Crystal	Space group	Case	Functional	Remark	Result
monoclinic hafnia	P2_1/c	defect pair of Hf-site La and H in an interstitial position, net spin 2 μB at charge +2 and 1 μB at charge +1	DD-r2SCAN	the same atoms are lower as another defect; from an extrapolated curve; such values missed their lab check	relaxation energy (charge +2, from the geometry of charge +1) 1.13 eV; Huang Rhys factor (charge +2, from the geometry of charge +1) 36
Sr-doped m-ZrO2 (P21/c), 6.25 cat% Sr, with 3.12% compensating O vacancies	-	clamped to the polar phase's (111) plane at +2% biaxial strain, in its own lowest orientation, one quasi-random Zr30Sr2O62 cell	r2SCAN+rVV10	-	mean Bader charge of Sr 1.59 e; mean Bader charge of Zr 2.67 e; mean Bader charge of O -1.34 e
Mo(N(CH3)2)4 adsorbed on Mo(110) precovered with 9.1 O per nm²	-	1.75 nm² cell	rev-vdW-DF2	-	net Bader charge on the adsorbate -0.07 e; work function change on adsorption -1.55 eV; highest harmonic wavenumber of the adsorbate 3102 cm-1
amorphous InGaZnO4 of low density (5.24 g/cm³)	-	O atom (bonded to 1 In, 1 Ga and 1 Zn; 4.00 Å from the defect) at interstitial H (charge -1; as a hydroxyl; nearest metals Zn at 2.4 Å, Zn at 2.4 Å, Ga at 2.7 Å, In at 3.0 Å and Zn at 3.4 Å)	r²SCAN	not checked against measurements; a learned potential made the glass; metals trap two of the electrons, and in HSE06 such forms are almost never as stable as charge +1; includes a lasting rearrangement of the glass; without the cell's charged background, about 0.2 eV higher per unit of positive charge; with the core hole its sign may differ	initial-state O 1s binding-energy shift (relative to its element's mean in the defect-free film) 0.25 eV; initial-state O 1s binding-energy shift (relative to the same atom without the defect) 0.02 eV